HSE gives the complex formed by a vanadium-on-silicon substitution and a beryllium-on-silicon substitution in 4H-carborundum (4H polytype, charge -2, spin 1/2, on the hexagonal site of Si and the quasi-cubic site of Si, about Cs symmetry, nucleus: V with 4 C at 1.85 to 2.09 Å, part of the defect and with the most spin) (remark: transition-metal guests' couplings missed their lab check; the orbital term is left out, and may be large) a smallest-magnitude principal value of the ⁵¹V hyperfine tensor of 2.59 MHz, a second-strongest principal component of the vanadium-51 hyperfine coupling of 7.66 MHz, a ⁵¹V HFC tensor eigenvalue with the largest absolute value of -276 MHz and a core-electron contribution to the ⁵¹V Fermi contact coupling of -258 MHz.